PBE+D3(BJ) gives Hf2TiS6 (space group C2/m) a lattice constant a of 12.90 Å, a length of lattice vector b of 3.528 Å and a c-axis lattice parameter of 8.331 Å.
SCAN gives a neutral Co-on-Si antisite (next to 2 Co, 2 Ni and 6 Si) in CoNi3Si8 (space group Pmmm) (24-atom cell) an electronic DOS in a window of about ±0.4 eV centered on the Fermi energy of 0.290 states/eV per atom, a spin polarisation in the vicinity of the Fermi level of -18.57 %, a net spin magnetisation per cell of 2.376 μB and a maximum local spin moment of 1.878 μB.